Crystal, Space group, Case, Method, Remark, E_vac − E_CBM [eV], measured
KAlF4, -, "(100) film, about 7 Å thick (on the ordered crystal's own axes), with Br for the outermost F", GGA-PBE, -, 2.6, -
cubic NaTlGeF6(1 1 0) slab, #216, t_film = 11.7 Å, GGA-PBEsol, -, 2.4, -
akimotoite (MgSiO3), R-3, "(10-11) surface, 7.9 Å film", GGA-PBE, -, 2.4, -
black arsenic, -, "free-standing 2D crystal, 3 monolayers", DFT-LDA, -, 4.4, -
alpha-Ga2O3, R-3c, "(10-11) surface, 6.3 Å film", GGA-PBE, -, 5.2, Ga2O3 (β): electron affinity 4 eV (bulk)
4H-carborundum(10-10) slab, -, 5.3 Å thick hydrogen-passivated film, DFT-LDA, -, 2.1, -
rhombohedral GeCr2SiSe6, #146, "free-standing 2D crystal, 2 monolayers", rVV10, -, 4.9, -
tetragonal scheelite BiVO4, I41/a, "(001) surface, 8.7 Å film", r²SCAN, -, 5.2, -
wurtzite cadmium monoxide(10-10) slab, -, t_film = 15.5 Å, PBE+D2, -, 5.3, -
hexagonal SnGe(10-10) slab, #186, 11.2 Å thick hydrogen-passivated film, GGA-PBEsol, -, 3.9, -
Ge4H, -, free-standing 2D crystal, optB88-vdW, -, 4.0, -
rhombohedral Zn2PI, #160, "free-standing 2D crystal, 3 monolayers", HSE06@PBE, doubtful, 3.1, -
InTe, P63/mmc, "sheet, 1 layer", PBE+D3(BJ), -, 3.8, -
β-anhydrous magnesium chloride, #164, "free-standing 2D crystal, 3 monolayers", DFT-LDA, -, 3.0, -
monoclinic Li2GaAlO4(0 1 0) slab, #12, t_film = 5.7 Å, PBE+D3, -, 3.0, -
monoclinic InGa5Te5Se, #8, "free-standing 2D crystal, 2 monolayers", PBE+D3(BJ), doubtful, 4.1, -
monoclinic ZrPtS2Se2, #6, "free-standing 2D crystal, 1L", DFT-LDA, doubtful, 5.5, -
rhombohedral GeBi2Te4, #166, "free-standing 2D crystal, 2 monolayers", rev-vdW-DF2, -, 4.4, -
Ga2SeS, R3m, "sheet, 1 layer", GGA-PBE, doubtful, 3.4, -
orthorhombic SnGeO4(0 1 0) slab, #31, t_film = 9.3 Å, DFT-LDA, -, 7.0, -
rhombohedral Be2PI, #160, "free-standing 2D crystal, 1L", r2SCAN+D3(BJ)-ATM, doubtful, 3.4, -
quartz-type germanium(IV) oxide(0001) slab, -, t_film = 9.5 Å, HSE06@PBE, -, 4.2, -
monoclinic Mg2ZnO3(1 0 0) slab, #12, t_film = 19.2 Å, GGA-PBE, -, 2.7, -
tritantalum pentanitride, -, "(001)-oriented film, thickness ≈ 10 Å, Sb substituted for the outermost Ta", GGA-PBE, -, 4.4, -